- Mn2CoAs3(10-11) surface in No. 194: r2SCAN surface energy σ 1.0 J m-2